InScYN3 (Pmmm, No. 47) | hybrid DFT (HSE06) (remark: doubtful: it includes the strain energy of another functional's geometry) | Sc2InN3–Y2InN3 mixing energy (Pmmm endmembers as reference): 20.51 meV atom⁻¹